First-principles data

Formula	System	Theory	Remark	¹⁸³W hyperfine tensor principal value of smallest magnitude [MHz]	¹⁸³W A-tensor principal component with the second-largest absolute value [MHz]	¹⁸³W principal hyperfine coupling constant of largest magnitude [MHz]
monoclinic Ga₂O₃	point defect W_Ga, charge 0, spin 3/2, on the Ga site with 6 O at a mean 2.00 Å, about Cs symmetry, nucleus: W with 6 O at 2.07 to 2.14 Å, part of the defect and with the most spin	HSE06	transition-metal guests' couplings missed their lab check; much of the isotropic part may be the PAW potential's error; the PAW potential made test molecules' isotropic parts too large; the orbital term is left out, and may be large; the isotropic part lacks core polarization; in a test radical the isotropic part was over 25% off the all-electron value	-155	-158	-158